PBEsol gives sodalite-type tetracalcium trialuminate an energy of formation of -3.06 eV/atom.